Computed values

Formula  Space group  System  Theory  Remark  Substitution energy [eV]
rhombohedral Sb2Se2Te  R-3m  ruthenium-for-antimony substitution, substitution level 1/14  DFT-LDA  doubtful: it includes the strain energy of another functional's geometry  0.47
cubic TiW2  Fd-3m  zirconium-for-titanium substitution, substitution level 1/8  DFT-LDA  doubtful: it includes the strain energy of another functional's geometry  -0.50